Calculated properties

When Ir(CO)₃(a) → Ir(CO)₂(a) + CO(a) on the iridium (111) surface is calculated with rev-vdW-DF2, the dTS(Ir-C), breaking bond is 2.45 Å, the ν_imag of the transition state (magnitude, slab frozen) is 138 cm^-1, the net Bader charge of the adsorbate at the transition state is -0.02 e and the ΔE_ZPE‡ for the forward reaction is -0.01 eV.